When the (001) surface of Ag2BeSnSe4 in I-42m (ending in half a plane of Ag over 2 Se, from the bulk band edges) is calculated with r2SCAN+rVV10, the ionization energy is 4.77 eV. When the BaGeS₃(001) surface in P2₁/c, No. 14 (BaS-terminated, with S beneath, from the bulk band edges) is calculated with r2SCAN+rVV10, the ionization energy is 5.17 eV. When the Sr₂NbN₃(010) surface in C2/c, No. 15 (terminated by 2 Sr, with 2 N beneath, from the bulk band edges) is calculated with HSE06, the ionization energy is 2.91 eV. When the Sr₃Pt₂O₆(001) surface in C2/c, No. 15 (O-terminated, with SrPt beneath, from the bulk band edges) is calculated with HSE06, the ionization energy is 5.04 eV. When the LaCuS₂(001) surface in P2₁/c, No. 14 (terminated by a half-occupied layer of S, with Cu beneath, from the bulk band edges) is calculated with r2SCAN, the ionization energy is 4.99 eV. When the double perovskite Ba₂NiWO₆(100) surface (NiWO₄-terminated, with O beneath, from the bulk band edges) is calculated with r2SCAN+U, the ionization energy is 6.94 eV. We ran HSE06 on the wurtzite MgTe(21-30) surface in P6₃mc, No. 186 (MgTe-terminated, with MgTe beneath, from the bulk band edges) and found that its ionization energy is 6.37 eV. When the CdZnTe₂(102) surface in I-42d, No. 122 (Te-terminated, with Cd₂Zn₂Te₂ beneath, from the bulk band edges) is calculated with HSE06, the ionization energy is 5.69 eV. We ran r2SCAN on the (11-20) surface of Co2Sn3Te3 in R-3 (ending in half a plane of Te over 2 Sn, from the bulk band edges) and found that its ionization energy is 4.87 eV. When SiC (cubic, F-43m) is measured, the ionisation energy is 7 eV (photoemission threshold). We ran r2SCAN on the 33R-SiC(10-11) surface in R3m, No. 160 (SiC-terminated, with SiC and SiC beneath, from the bulk band edges) and found that its ionization energy is 6.00 eV. We ran HSE06 on the LaY₃O₆(001) surface in C2, No. 5 (YO₃-terminated, with 2 Y beneath, from the bulk band edges) and found that its ionization energy is 5.72 eV. When the Ag₂CdSnTe₃S(010) surface in Cm, No. 8 (Ag-terminated, with 2 Te beneath, from the bulk band edges) is calculated with r2SCAN+rVV10, the ionization energy is 5.39 eV. We ran HSE06 on the trigonal LaSc₃(BO₃)₄(10-11) surface (O-terminated, with O and Sc beneath, from the bulk band edges) and found that its ionization energy is 7.78 eV. When the (100) surface of NiCoCr4S8 in F-43m (ending in Cr2S4 over Co, Cr2S4 and Ni, from the bulk band edges) is calculated with HSE06, the ionization energy is 6.80 eV. When the (10-11) surface of Zr2Ru3Sb2 in R3m (ending in Sb over Ru, Zr, Ru, Sb and Ru, from the bulk band edges) is calculated with HSE06, the ionization energy is 4.33 eV. When the Mg₃MnO₂(BO₃)₂(111) surface in C2/m, No. 12 (O-terminated, with a half-occupied layer of Mg₂B₂, O, O, O and MgMn beneath, from the bulk band edges) is calculated with HSE06, the ionization energy is 7.75 eV. When the (001) surface of Ba2SiTe2Se2 in P21/m (ending in Ba over Te, from the bulk band edges) is calculated with r2SCAN+rVV10, the ionization energy is 3.94 eV. We ran HSE06 on the (10-11) surface of Ca3Cu2Zn2P4 in P-3m1 (ending in Ca (out of CaP) over Cu, P (out of CaP) and P, from the bulk band edges) and found that its ionization energy is 2.33 eV. We ran r2SCAN+U on the Sr₂TaMoO₆(001) surface in I4/m, No. 87 (Sr₂O₂-terminated, with TaMoO₄ beneath, from the bulk band edges) and found that its ionization energy is 2.54 eV. We ran r2SCAN on the YAsP₄(010) surface in P2₁/m, No. 11 (P-terminated, with P and P beneath, from the bulk band edges) and found that its ionization energy is 5.69 eV. We ran HSE06 on the Cd₄TeSeS₂(001) surface in I-42m, No. 121 (terminated by a half-occupied layer of Cd, with TeSe beneath, from the bulk band edges) and found that its ionization energy is 5.77 eV. We ran HSE06 on the Sr₂ZnO₃(100) surface in Pnma, No. 62 (Sr-terminated, with O beneath, from the bulk band edges) and found that its ionization energy is 4.85 eV. When the CaZnSbF(100) surface in P4/nmm, No. 129 (CaZnSbF-terminated, with CaZnSbF beneath, from the bulk band edges) is calculated with HSE06, the ionization energy is 3.73 eV. We ran r2SCAN+U+rVV10 on a (100) slab of Bi₂CoO₃(SO₄) in Pbcm, No. 57 (terminated by a half-occupied layer of O, with S, a half-occupied layer of O and 2 O beneath, from the bulk band edges) and found that its ionization energy is 7.50 eV. When the Mg₂Ni₃O₈(110) surface in C2/m, No. 12 (O-terminated, with O and Mg beneath, from the bulk band edges) is calculated with HSE06, the ionization energy is 8.08 eV. When the CaGa₂As₂(10-11) surface in R-3m, No. 166 (terminated by a half-occupied layer of Ca, with As beneath, from the bulk band edges) is calculated with r2SCAN, the ionization energy is 2.59 eV. We ran r2SCAN on the LaIr₃Si₇(11-23) surface in R-3c, No. 167 (Si-terminated, with Si and 2 Si beneath, from the bulk band edges) and found that its ionization energy is 4.32 eV. When the Ge₃SeS₂(10-2) surface in P2₁/m, No. 11 (Ge-terminated, with GeS beneath, from the bulk band edges) is calculated with r2SCAN+rVV10, the ionization energy is 4.54 eV. We ran HSE06 on the NH₄Ga(NH₃)F₄(110) surface in C2/m, No. 12 (H-terminated, with H and NH₂ beneath, from the bulk band edges) and found that its ionization energy is 8.11 eV. We ran HSE06 on the SnGe₂Si(001) surface in I-42d, No. 122 (terminated by 2 Ge, with SnSi beneath, from the bulk band edges) and found that its ionization energy is 4.72 eV. When the NiSc₇Cl₁₂(11-20) surface in R-3, No. 148 (Cl-terminated, with Cl and Cl beneath, from the bulk band edges) is calculated with HSE06, the ionization energy is 4.17 eV. We ran r2SCAN+rVV10 on the Sr₅SeS₄(101) surface in C2/m, No. 12 (Sr₅SeS₄-terminated, with Sr₅SeS₄ beneath, from the bulk band edges) and found that its ionization energy is 4.78 eV.